First-principles data

crystal	functional	remark	computed Eg (insulator) [eV]
4H-SiC covered by Zr₀.₆La₀.₄O₁.₈	dielectric-dependent PBE0	a learned potential made the glass	5.53
GaN covered by B₀.₅Hf₀.₅O₁.₂₇N₀.₃₂	dielectric-dependent PBE0	a learned potential made the glass	5.82
GaN covered by Y₀.₆B₀.₄O₁.₅	dielectric-dependent PBE0	a learned potential made the glass	6.82
amorphous Al0.5Ge0.5O1.5N0.17 on GaN	dielectric-dependent PBE0	a learned potential made the glass	6.01
4H-SiC covered by Sc₀.₆Sn₀.₄O₁.₇	dielectric-dependent PBE0	a learned potential made the glass	4.64
GaN covered by Si₀.₈Mg₀.₂O₁.₈	dielectric-dependent PBE0	a learned potential made the glass	8.71
4H-SiC covered by BScO₃	dielectric-dependent PBE0	a learned potential made the glass	7.49
4H-SiC covered by Sr₀.₈Hf₀.₂O₁.₂	dielectric-dependent PBE0	a learned potential made the glass	4.82
GaN covered by HfTiO₄	dielectric-dependent PBE0	a learned potential made the glass	5.13
4H-SiC covered by Sc₀.₇Nb₀.₃O₁.₈	dielectric-dependent PBE0	a learned potential made the glass	5.45
GaN covered by Ti₀.₇Nb₀.₃O₂.₁₅	dielectric-dependent PBE0	a learned potential made the glass	5.05
4H-SiC covered by BeO	dielectric-dependent PBE0	a learned potential made the glass	8.33
GaN covered by Si₀.₇Tb₀.₃O₁.₁₃N₀.₄₈	dielectric-dependent PBE0	a learned potential made the glass; 4f levels left out	6.14
amorphous La0.5Ti0.5O1.5N0.17 on 4H-SiC	dielectric-dependent PBE0	a learned potential made the glass	4.73
4H-SiC covered by InYO₃	dielectric-dependent PBE0	a learned potential made the glass	4.01
amorphous Pr0.8Al0.2O1.5 on GaN	dielectric-dependent PBE0	a learned potential made the glass; 4f levels left out	5.25
GaN covered by Al₀.₅Zr₀.₅O₁.₀₇N₀.₄₆	dielectric-dependent PBE0	a learned potential made the glass	4.40
GaN covered by Nb₀.₇Mg₀.₃O₂.₀₅	dielectric-dependent PBE0	a learned potential made the glass	5.54
GaN covered by Al₀.₆Mg₀.₄O₁.₃	dielectric-dependent PBE0	a learned potential made the glass	6.85
4H-SiC covered by BYO₃	dielectric-dependent PBE0	a learned potential made the glass	7.20
GaN covered by Ga₀.₆Zr₀.₄O₁.₀₃N₀.₄₄	dielectric-dependent PBE0	a learned potential made the glass	4.02
GaN covered by La₀.₆Si₀.₄O₁.₇	dielectric-dependent PBE0	a learned potential made the glass	6.51
amorphous Hf0.9Si0.1O2 on 4H-SiC	dielectric-dependent PBE0	a learned potential made the glass	6.48
GaN covered by Si₀.₃Zr₀.₇O₂	dielectric-dependent PBE0	a learned potential made the glass	6.22